First-principles data

formula	system	functional	remark	result
GaAs	pair made of the H interstitial and substitutional Zn on the Ga site, charge 0, atom: As with 1 Zn at 2.38 Å and 3 Ga at 2.44 Å, 2.4 Å from the defect	PBEsol ΔSCF on r2SCAN geometries	such values missed their lab check; one k-point can split like atoms by about 0.3 eV	As 3d BE shift vs. pristine crystal -0.17 eV
cubic BAs	pair made of the H interstitial and an As-on-B antisite, charge +1, atom: As with 1 H at 1.53 Å, 3 B at 2.05 Å and 1 As at 2.57 Å, bonded to the defect's own As	r2SCAN ΔSCF	such values missed their lab check; one k-point can split like atoms by about 0.3 eV	As 3d BE shift vs. pristine crystal 0.21 eV; As 3d BE shift due to initial-state effects, relative to the perfect lattice 0.32 eV; screening contribution to the As 3d binding-energy shift with respect to the pristine crystal -0.11 eV